DFT-PBEsol run on Bi₆WO₁₂ (space group R3̄), strained +1.5% in shear between [11̄00] and [112̄0] finished: theoretical smallest direct gap = 2.415 eV
DFT-HSE06 run on palladium, uniaxially strained by +1.6% along [111] finished: density of states within about 0.2 eV of the Fermi level = 1.482 states/eV per atom, mean Fermi velocity = 3.797 10⁵ m/s, energy relative to the unstrained cell = 1.485 meV/atom, uniaxial stress, positive in tension = 2.108 GPa
PET-OMat-S (machine-learned potential) run on Hg2MgSeTe2 (space group Cm) (remark: without LO-TO splitting) finished: highest zone-center phonon frequency = 266 cm-1
PET-OMat-S (machine-learned potential) run on RuAl7 (space group Fmmm) finished: lowest optical phonon at the zone centre (negative if imaginary) = 136.1 cm⁻¹
DFT-PBEsol run on CaCu₂Se₂ (space group P3̄m1) (remark: without LO-TO splitting) finished: highest zone-center phonon frequency = 217 cm-1
DFT-r2SCAN run on SrHgC2O6 (space group R-3) (remark: without LO-TO splitting) finished: highest zone-center phonon frequency = 1383 cm-1
PET-OMat-S+D3(BJ) (machine-learned potential) run on AgZnAlTe₃ (space group Cm) finished: bulk modulus = 48 GPa
PET-MAD-S 1.6 (machine-learned potential) run on MgZrZnSn (space group Pmmm) finished: bulk modulus = 78 GPa